First-principles data

| formula | system | theory | remark | adiabatic electron affinity Eea [eV] |
|---|---|---|---|---|
| gaseous HONO | name: nitrous acid | PBE0-D3(BJ)//ωB97X-D3(BJ) | this method's mean absolute error is over its lab check's limit | 0.39 |